Task: estimate the DFT (PBEsol) result for the (001) surface of epsilon-Ti2N (P42/mnm) (6.0 Å film).
Answer: density of electronic states g(E) within roughly 0.2 eV on either side of the Fermi level 1.067 states/eV per atom

Q: What does PET-OMAD-S (machine-learned potential) give for CsK3Cl2I2 (I4/mmm)?
A: The Debye characteristic temperature from elastic data is 144.9 K.

Q: What does rSCAN give for Si4GeC3 (P-43m) (remark: doubtful)?
A: The density of electronic states g(E) within roughly 0.4 eV on either side of the Fermi level is 0.091 states/eV per atom.

Task: estimate the MACE-MPA-0 (machine-learned potential) result for Hf2SiGeO8 (Fmm2).
Answer: ΔHf -2.86 eV atom⁻¹